Calculated properties

We ran DFT (LDA) on ordered Sc₀.₂₅In₀.₅Ga₀.₂₅N in Cm (-0.5% biaxial strain in the (001) plane) and found that its total energy per atom referenced to zero strain is 0.504 meV/atom and its ⟨σ_∥⟩ (tension positive) is -1.177 GPa. When LuO₂ in P4/nmm is calculated with r²SCAN+D4, the density of states within about 0.2 eV of the Fermi energy is 0.310 states/eV per atom.